## WRu3 (P63/mmc), cell parameters taken from TaRu3
DFT-r2SCAN results
average nearest-neighbor distance ⟨d_NN⟩: 2.700 angstrom
W-site bond length averaged over the 12 nearest neighbours: 2.739 angstrom